Calculated properties

At the transition-state theory on r²SCAN+rVV10 level, the reaction O-H* + Ru(C6H6)(chd) → O-Ru(C6H6)(chd·H)* (Ru(C6H6)(chd) = (benzene)(1,3-cyclohexadiene)ruthenium) at a full inhibitor layer of bis(dimethylamino)dimethylsilane (bound by SiMe2(NMe2)2 + H* → SiC4H12N* + C2H7N; 2.1 per nm²), less one molecule per cell, on OH-terminated amorphous SiO2 (4.1 OH nm⁻²) (1.45 nm² cell, gas at 10 Pa) (remark: not checked against measurements; from a constrained structure, not a true saddle; one patch of a glass that a learned potential made; the product can fall back, so it assumes a further step that takes 1 s; the reference layer relaxed to a lower form; the slab has a lower form; with estimated vibrations) shows a log₁₀ of the net reaction rate per surface site (s⁻¹) at 150 °C, side reactions ignored of -15.1, a log₁₀ of the net reaction rate per surface site (s⁻¹) at 250 °C, side reactions ignored of -13.1 and a log₁₀ of the net reaction rate per surface site (s⁻¹) at 350 °C, side reactions ignored of -13.3.